First-principles data

Within r²SCAN, a Ga atom (bonded to 5 O; 3.94 Å from the defect) at interstitial H (charge +1; as a hydroxyl; nearest metals Ga at 2.3 Å, Zn at 2.3 Å, Ga at 2.7 Å, Ga at 3.0 Å and Ga at 3.6 Å) in amorphous gallium zinc oxide with an atomic Ga:Zn ratio of 5:1 (remark: not checked against measurements; a learned potential made the glass; without the cell's charged background, about 0.2 eV higher per unit of positive charge; with the core hole its sign may differ) is found to have an initial-state contribution to the Ga 1s binding energy shift from the average over Ga atoms in the defect-free film of 0.16 eV and an initial-state gallium 1s core-electron binding energy minus that of the same atom without the defect of -0.17 eV.

Within r²SCAN, a Ga atom (bonded to 5 O; 3.71 Å from the defect) at an O vacancy (charge +2; the missing O was bonded to 1 In and 2 Ga; nearest metals Ga at 2.5 Å, In at 2.7 Å, In at 3.4 Å, Ga at 3.6 Å and Ga at 3.7 Å) in amorphous indium gallium oxide with an atomic In:Ga ratio of 1:5 (remark: not checked against measurements; a learned potential made the glass; includes a lasting rearrangement of the glass; without the cell's charged background, about 0.2 eV higher per unit of positive charge; with the core hole its sign may differ) is found to have an initial-state contribution to the Ga 1s binding energy shift from the average over Ga atoms in the defect-free film of 0.07 eV and an initial-state gallium 1s core-electron binding energy minus that of the same atom without the defect of -0.41 eV.